DFT results

With a calculation of effective masses (r2SCAN on HSE06's structure, without spin-orbit coupling), we obtain for ScGa2N3 (Cmc2_1) an average hole effective mass (r2SCAN) of 4.24 m_e, an electron effective mass for density of states calculations of 0.61 m_e, a m*_e along the lightest axis of 0.45 m_e, a m*_e along the heaviest axis of 1.07 m_e, an energy of the next band above the CBM at the same k-point, relative to the CBM of 0.24 eV and a density of states effective mass of holes m_dh of 6.51 m_e. With a calculation of effective masses (r2SCAN on HSE06's structure, without spin-orbit coupling), we obtain for cubic spinel zinc orthogermanate an average hole effective mass (r2SCAN) of 2.29 m_e, an electron effective mass for density of states calculations of 0.26 m_e, a m*_e along the lightest axis of 0.26 m_e, a m*_e along the heaviest axis of 0.26 m_e, an energy of the next band above the CBM at the same k-point, relative to the CBM of 1.95 eV and a density of states effective mass of holes m_dh of 5.07 m_e. With a calculation of effective masses (r2SCAN on HSE06's structure, without spin-orbit coupling), we obtain for TlGaS2 (thallium thiogallate) (C2/c) an average hole effective mass (r2SCAN) of 1.00 m_e, an electron effective mass for density of states calculations of 0.50 m_e, a m*_e along the lightest axis of 0.32 m_e, a m*_e along the heaviest axis of 0.67 m_e, an energy of the next band above the CBM at the same k-point, relative to the CBM of 1.62 eV and a density of states effective mass of holes m_dh of 1.69 m_e. Calculations on SrGa2N2 (R-3m) with a calculation of effective masses (r2SCAN on HSE06's structure, without spin-orbit coupling) yield an average hole effective mass (r2SCAN) of 0.32 m_e, an electron effective mass for density of states calculations of 0.18 m_e, a m*_e along the lightest axis of 0.13 m_e, a m*_e along the heaviest axis of 0.23 m_e, an energy of the next band above the CBM at the same k-point, relative to the CBM of 1.79 eV and a density of states effective mass of holes m_dh of 0.55 m_e.